Task: estimate the HSE06 result for the (100) orthorhombic ordered Mg$_{0.75}$Zn$_{0.25}$Ga surface in No. 71 (d$_{slab}$ = 4.5 Å).
Answer: electron work function 3.42 eV

Task: estimate the HSEsol result for a nanosheet of rhombohedral InSb$_2$Se in No. 160 (2-layer slab) (remark: doubtful).
Answer: electron work function 5.36 eV

Q: What does r2SCAN+SOC give for the (110) surface of Sc4Rh3Cu in P4/mmm (4.5 Å film)?
A: The electron work function is 3.63 eV.

Task: estimate the HSE12s result for the (010) monoclinic CoSi$_2$Zr$_2$ surface in No. 12 (d$_{slab}$ = 7.7 Å).
Answer: electron work function 4.17 eV

Q: What does PBEsol give for the (11$\bar{2}$0) hexagonal OZr$_3$ surface in No. 182 (d$_{slab}$ = 5.6 Å)?
A: The electron work function is 3.37 eV.

Q: What does PBEsol give for a (110) film of TiCo2Si (about 8 Å thick, with Fe for the outermost Co)?
A: The electron work function is 4.42 eV.

Task: estimate the PBEsol+D3(BJ) result for the (001) monoclinic bismuth dioxide surface in No. 15 (d$_{slab}$ = 6.6 Å).
Answer: electron work function 5.15 eV

Task: estimate the HSE06 result for the (010) orthorhombic Al$_3$HfNiRh$_2$Zr$_2$ surface in No. 38 (d$_{slab}$ = 18.2 Å).
Answer: electron work function 3.70 eV

Task: estimate the r²SCAN result for the (100) orthorhombic Mo$_4$TaTi surface in No. 65 (d$_{slab}$ = 8.9 Å).
Answer: electron work function 4.51 eV

Q: What does HSE06 give for an I dopant on a S site in a sheet of BiInS (1-in-12 replacement) (remark: doubtful: a missing or small moment may come from starting with too little spin, or none)?
A: The electron work function is 3.78 eV.

Q: What does TM give for a film with its surfaces parallel to the (010) planes of Rh$_5$V (≈11 Å thick, Rh → Ru substitution at the outermost Rh sites)?
A: The electron work function is 4.76 eV.

Q: What does vdW-DF-cx give for the (010) orthorhombic Hf$_2$MoSi$_2$Ta surface in No. 26 (d$_{slab}$ = 16.5 Å)?
A: The electron work function is 3.81 eV.

Q: What does r2SCAN+rVV10 give for the (111) cubic uranium trisilicide surface in No. 221 (d$_{slab}$ = 11.5 Å)?
A: The electron work function is 3.85 eV.

Task: estimate the r2SCAN+D3(BJ) result for the (101) tetragonal Ag$_4$Cu surface in No. 129 (d$_{slab}$ = 11.3 Å) (remark: doubtful).
Answer: electron work function 4.22 eV

Q: What does HSE06 give for the (100) orthorhombic Ge$_3$Y surface in No. 63 (d$_{slab}$ = 10.0 Å)?
A: The electron work function is 4.18 eV.

Task: estimate the r²SCAN result for the (101) tetragonal Bi$_3$C$_2$Sc$_6$ surface in No. 139 (d$_{slab}$ = 4.3 Å).
Answer: electron work function 2.97 eV

Q: What does vdW-DF-cx give for the (100) surface of MoIr2Co in I4/mmm (3.8 Å film)?
A: The electron work function is 4.81 eV.

Q: What does r²SCAN give for the (100) surface of LaNiGa3 in I-4m2 (8.4 Å film)?
A: The electron work function is 3.77 eV.

Q: What does PBEsol give for the (111) cubic Al$_2$BIr$_6$ surface in No. 225 (d$_{slab}$ = 18.1 Å)?
A: The electron work function is 5.45 eV.

Q: What does PBEsol give for the (010) monoclinic Au$_3$MgZn$_4$ surface in No. 12 (d$_{slab}$ = 9.1 Å)?
A: The electron work function is 4.27 eV.

Task: estimate the optPBE-vdW result for the (10$\bar{1}$0) hexagonal CuTe$_2$Zr$_6$ surface in No. 189 (d$_{slab}$ = 6.6 Å).
Answer: electron work function 3.74 eV

Q: What does LDA give for the (10-11) surface of Co5Te6 in R-3 (5.4 Å film)?
A: The electron work function is 4.67 eV.

Task: estimate the PBEsol result for the (001) surface of BaIrIn2 in Cmcm (12.1 Å film).
Answer: electron work function 3.62 eV

Q: What does vdW-DF3-opt2 give for the (010) surface of IrRhAl4 in C2/m (5.4 Å film)?
A: The electron work function is 4.89 eV.

Task: estimate the HSE06 result for the (100) monoclinic HfNb$_2$Sn surface in No. 11 (d$_{slab}$ = 12.7 Å).
Answer: electron work function 3.83 eV

Q: What does BEEF-vdW give for the (110) tetragonal Fe$_8$Ga surface in No. 139 (d$_{slab}$ = 6.0 Å)?
A: The electron work function is 4.87 eV.

Q: What does rev-vdW-DF2 give for the (110) surface of PdAuIn2 in Fm-3m (4.7 Å film)?
A: The electron work function is 4.65 eV.

Task: estimate the PBEsol result for the (001) monoclinic Fe$_3$Ni$_6$Pd surface in No. 11 (d$_{slab}$ = 8.2 Å).
Answer: electron work function 4.61 eV

Q: What does r²SCAN give for the (101) tetragonal Al$_5$Pt$_4$Rh surface in No. 83 (d$_{slab}$ = 8.5 Å)?
A: The electron work function is 4.51 eV.

Q: What does r²SCAN give for the (101) tetragonal Cu$_4$Sn$_2$Sr surface in No. 140 (d$_{slab}$ = 11.2 Å)?
A: The electron work function is 3.85 eV.

Task: estimate the LDA result for the (100) tetragonal AsCo$_2$PSr surface in No. 107 (d$_{slab}$ = 7.6 Å).
Answer: electron work function 4.22 eV

Q: What does BEEF-vdW give for a (001) film of Y2CoAl4Ge2 (about 10 Å thick (on the ordered crystal's own axes))?
A: The electron work function is 3.02 eV.